Computed values

| Formula | Case | Theory | Remark | Result |
|---|---|---|---|---|
| HNEt2 adsorbed on amorphous SiO2 with 4.1 OH per nm² | coverage 0.69 per nm², intact | r2SCAN+rVV10 | one small patch, and a learned potential made the glass; the surface is metastable, as it has a lower form; at best metastable, as a reacted form is lower in r2SCAN+rVV10 | adsorption-induced deformation energy of the surface 0.37 eV; E(adsorbate in adsorbed geometry) − E(relaxed free adsorbate) 0.09 eV; E_int between the deformed adsorbate and surface -1.54 eV; nonlocal dispersion component of E_ads -0.34 eV |
| NH₃ adsorbate on the clean (110) face of rutile-structured TiO₂ | coverage 0.87 per nm², intact | r2SCAN+rVV10 | - | adsorption-induced deformation energy of the surface 0.24 eV; E(adsorbate in adsorbed geometry) − E(relaxed free adsorbate) 0.01 eV; E_int between the deformed adsorbate and surface -1.67 eV; nonlocal dispersion component of E_ads -0.17 eV; ZPE change on adsorption 0.12 eV; maximum harmonic frequency of the adsorbate 3575 cm⁻¹ |